[r2SCAN ΔSCF on r2SCAN+rVV10 geometries] (111)-oriented CoSi2 with a bare surface ending in the atomic planes Si, Co, Si, surface Co atom (bonded to 7 Si, and to I of the adsorbate; 0.5 Å below the adsorbate-free surface's top heavy atom; one of 3 alike) beside intact adsorbed SiI4, surface coverage 0.91 nm⁻² (remark: its lab check passed, but had no case like this; its calibration, in a metal, may not carry over; at best metastable, as a reacted form is lower): core-level Co 2p3/2 binding energy (from the Fermi level, calibrated to one measured line) = 778.27 eV
[LC-ωPBE-D3(BJ)/SMD//B3LYP-D4] aqueous-phase Si–O bond scission in the SiO2 cluster model Si(OH)F2-OSi(OH)3 by HF in the presence of H3PO4, extra explicit H2O: 3, etchant: 1 mol/L, preassociated, mechanism: associative (remark: this method missed its lab check): Gibbs energy of the reactant complex relative to the separated reactants (25 °C) = 12.7 kJ/mol, Gibbs energy of the first transition state relative to the separated reactants (Si-F forms and H transfer, 25 °C) = 35.2 kJ/mol, Gibbs energy of the first intermediate relative to the separated reactants (adduct, 25 °C) = 2.1 kJ/mol, Gibbs energy of the second intermediate relative to the separated reactants (adduct, 25 °C) = 39.1 kJ/mol, Gibbs energy of the third transition state relative to the separated reactants (Si-O breaks, 25 °C) = 41.5 kJ/mol, Gibbs energy of the product complex relative to the separated reactants (25 °C) = 36.3 kJ/mol
[transition-state theory on HSE06-D3(BJ)//r2SCAN+rVV10 with a ωB97M-V cluster correction] SiO2 (amorphous, OH coverage 4.1 nm⁻²), reaction O-H* + O-GeMe3* → (O)2GeMe2* + CH4 (later ligand exchange; following O-H* + GeMe4 → O-GeMe3* + CH4; the grafted Ge is bonded to one O of the surface), simulation cell of area 1.45 nm² (remark: r2SCAN+rVV10 missed its lab check on barriers; one patch of a glass that a learned potential made): log10 of the rate constant of crossing the barrier in s⁻¹ (100 °C) = -18.4, log10 of the rate constant of crossing the barrier in s⁻¹ (200 °C) = -12.0, log10 of the rate constant of crossing the barrier in s⁻¹ (300 °C) = -7.8, log10 of the rate constant of crossing the barrier in s⁻¹ (400 °C) = -4.9
[rev-vdW-DF2] Rh(acac)(cod) adsorbed on Rh(211) precovered with 7.3 CO per nm², 1.78 nm² cell, acac: acetylacetonate, cod: 1,5-cyclooctadiene: longest Rh-C bond length within the adsorbate = 2.18 Å
[r²SCAN] germanium (Ge) [#227], ordered substitutional alloy with O occupying 1/16 of the Ge sites, uncharged Imm2 Ge15O, stretched in the [111] direction, transverse and shear stresses relaxed (remark: the cell distorts with no load, and only one orientation of that was followed; on a coarse k-mesh that may miss the band edges): band gap (from the highest filled to the lowest empty level, so zero if the guest adds carriers, at r2SCAN's highest stress) = 0.00 eV
[one-shot HSE06 on r2SCAN+rVV10 orbitals and geometries] anatase TiO2 (101) (bulk I41/amd, free-standing slab, 6 cation layers), 2×1 cell with bare faces: 1 La substituted for Ti, 1 H_i, 39 Å² cell, dopant layer = outermost cation layer (remark: not checked against measurements; the k-mesh can miss a band edge): ionisation energy (face near the dopants) = 6.08 eV, ionisation energy (far face) = 8.38 eV
[ωB97X-D3(BJ)] gaseous Se(OH)(OtBu), name: (tert-butoxo)(hydroxo)selenium: zero-point energy = 3.840 eV
[RPBE at r2SCAN's lattice] monoclinic gallium oxide, Si–Mg complex (Si(Ga)–Mg(Ga)), charge 0, at a 6-fold site of Ga and a 4-fold site of Ga, C1 symmetry, local vibrational mode: the 2nd highest of 4, mainly a stretch of O-Si (remark: its lab check passed, but had no case like this): harmonic wavenumber = 874 cm-1
[r2SCAN+rVV10] six-coordinated surface site of ScF3(100), top Sc atom (originally bonded to 6 F) carrying 2 Br (the surface has 2 F fewer), cell area 1.62 nm²: Bader charge of the Sc atom = 2.18 e, total Bader charge of the ligands = -1.36 e, outward displacement of the Sc atom = -0.27 Å, length of the Sc atom's shortest bond to the surface = 2.01 Å, number of the Sc atom's remaining bonds to the surface = 4
[r²SCAN] monoclinic hafnium oxide, H–Si complex (H(i)–Si(Hf)), total magnetic moment 1 μB for q = 0 and 0 μB for q = -1 (remark: one charge is never the lowest (negative U); such energies were too low in their lab check): vertical emission energy if radiative (electron capture at charge 0) = 0.31 eV
[DD-PBE0 on HSE06 geometries] 4H-silicon carbide, Mo interstitial (Mo(i)), 4H polytype, charge +3, spin 3/2, about C3v symmetry, nucleus: Mo with 6 C at 2.11 to 2.32 Å and 6 Si at 2.27 to 2.56 Å, part of the defect and with the most spin (remark: the ground state is unsure): net spin on the atom (in its Voronoi cell) = 1.465 electrons
[RPBE//rev-vdW-DF2] reaction Mo(C6H6)2* → Mo(cyclo[CCHCHCHCHCH])(C6H6)* + H* on Si-terminated tetragonal MoSi2(112) precovered with 6.1 Cl per nm², A = 1.65 nm² (remark: the surface itself rearranges; includes a transfer of charge that depends on the cell, and is probably overstated; the layer rearranges into a higher form than its reference, and a lower one may exist; the search may have missed a lower arrangement of the layer; may include a further rebuilding of the surface; only an estimate, as no saddle converged): activation barrier from the adsorbed reactant = 2.99 eV
[HISS + one-dimensional multiphonon theory with HSE06 coupling] wurtzite gallium nitride, vacancy–Mn complex (v(N)–Mn(Ga)), total magnetic moment 3 μB for q = +2 and 4 μB for q = +1 (remark: a lower electronic state was found; such values missed their lab check badly, and real capture can be far faster): direct multiphonon capture cross-section at 300 K (hole capture at charge +1) = 1.2e-18 cm²
[r2SCAN + T-matrix and Boltzmann transport] ZnTe [F-43m], B on Zn's site, charge +1, no free-carrier scattering, 1e20 defects/cm³ (remark: this method missed its lab check on dopants that give free carriers): mean phonon-defect scattering rate from the mass change alone (0.5 THz) = 0.016 ns⁻¹, mean phonon-defect scattering rate from the mass change alone (1 THz) = 0.36 ns⁻¹, mean phonon-defect scattering rate from the mass change alone (1.5 THz) = 4.1 ns⁻¹, mean phonon-defect scattering rate from the mass change alone (2 THz) = 19 ns⁻¹
[HSE06 on r2SCAN geometries] amorphous In-Ga oxide (In:Ga = 3:1), In atom (bonded to 5 O; to 6 O without the defect; 3.60 Å from the defect) at an O vacancy holding two H (charge 0; as two H on metals; the missing O was bonded to 4 In; nearest metals In at 2.2 Å, In at 2.2 Å, In at 2.2 Å, In at 2.4 Å and In at 3.7 Å) (remark: such values missed their lab check, which had only other elements; a learned potential made the glass; the sign means little, as η is near 1): quadrupole coupling C_Q of ¹¹⁵In = 281 MHz
[RPBE] Sb 4-atom cluster supported on TiN(111) with a complete F layer occupying the next layer of N sites, adsorbed without reacting with the surface (remark: the same calculation in r2SCAN+rVV10 missed its lab check; the flat form may be barely stable, or a saddle; an idealized termination): energy of the heaped or upright form less the flat-lying form = -1.71 eV
[rev-vdW-DF2] reaction Hf(CH3O)(MeCp)2(CH3)* + H* → Hf(MeCp)2(CH3)* + CH3OH* on Hf/N-terminated HfN(100) (remark: the barrier may be far too high, as the path may not begin at the reactant's lowest pose): Hf-O distance in the transition state (breaking bond) = 2.78 Å, O-H distance in the transition state (forming bond) = 1.17 Å, magnitude of the transition state's imaginary frequency (rigid slab) = 825 cm-1, net Bader charge on the adsorbate in the transition state = -0.14 e, zero-point correction to the forward barrier = 0.08 eV
[r2SCAN+rVV10//rev-vdW-DF2] elementary step CH4* → CH3* + H* on CoAl(110) (Al/Co termination, AlCl precoverage 4.4 nm⁻²), A = 0.91 nm² (remark: the same calculation in rev-vdW-DF2 missed its lab check on clean surfaces' barriers; the program warned about an electronic state; the slab's lower magnetic state isn't used): activation barrier from the adsorbed reactant = 0.62 eV
[r2SCAN molecular dynamics] rearranged form of amorphous InGaZnO4 with OH, then modified (added HF: 5.2 per nm²), recoil ejection of F from the surface, kick along the outward normal to the F atom, which has 1 F-Zn bond to the surface and lies 0.69 Å below the highest atom, 1.16 nm² cell at 0 K (remark: not checked against measurements; the fragment may still share charge with the slab where its flight was stopped; a learned potential made the glass): outward kinetic energy left to the F once it has escaped (estimated after a recoil of 6.383 eV) = 0.15 eV
[r2SCAN ΔSCF on r2SCAN+rVV10 geometries] bare monoclinic ZrO2(-111), C atom (bonded to 3 H and N; one of 4 alike) of intact adsorbed Zr(NEtMe)4, coverage 0.75 per nm² (remark: its lab check passed, but had no case like this): core-level C 1s binding energy (from the vacuum level of the adsorbate-free surface, calibrated to one measured line) = 290.11 eV
[PBE0-D3(BJ)/SMD//B3LYP-D4] the aqueous cleavage of the Hf-O bond of Hf(OH)F2-OHf(OH)3 (a cluster model of HfO2) by H3PO4, 3 further explicit waters, etchant at 1 mol/L, a path on which the metal first binds the new group (remark: this method missed its lab check; in ωB97M-V/SMD it lies below a neighboring minimum, so is no barrier from that side; includes the metal's uptake of water; the metal may hold too few waters; forms with a further bridge, which can be much lower, were left out): Gibbs energy of the second transition state relative to the separated reactants (H transfer, 25 °C) = -112.2 kJ/mol
[r2SCAN on r2SCAN+rVV10 geometries] (0001) face of beta-Si3N4 bearing 6.0 NH2 and 6.0 NH species per square nanometre, C atom (in a molecule with no bond to the surface; bonded to 2 H and 2 C; one of 2 alike) of intact adsorbed Ru(EtCp)2, surface coverage 0.67 nm⁻²: Bader charge of C (ground state) = 0.11 e, Bader charge of C (with the core hole, counting its charge) = -1.06 e, adsorbate's gain of Bader electrons with the core hole (which overstates the charge transfer) = 0.06, range of the initial-state C 1s shifts over the like atoms (highest less lowest) = 0.09 eV
[binary-encounter-Bethe (BEB) theory on G0W0 levels//ωB97X-D3(BJ)] gaseous ZrEt, name: ethylzirconium (remark: not checked against measurements; a ground state's spin is unsure): electron-impact ionization rate coefficient (Maxwellian electrons, kT = 2 eV) = 3.4e-15 m³/s, electron-impact ionization rate coefficient (Maxwellian electrons, kT = 3 eV) = 1.3e-14 m³/s, electron-impact ionization rate coefficient (Maxwellian electrons, kT = 5 eV) = 4.7e-14 m³/s, electron-impact ionization rate coefficient (Maxwellian electrons, kT = 10 eV) = 1.5e-13 m³/s
[HSE] rutile TiO2 [P42/mnm], Ir on Ti's site, charge 0, spin 1/2, about C2h symmetry, nucleus: Ti with 6 O at 1.92 to 1.99 Å, 3.59 Å from the atom with the most spin, mean of 4 alike: net spin on the atom (in its Voronoi cell) = 0.004 electrons, net d spin on the atom (in its PAW sphere) = 0.003 electrons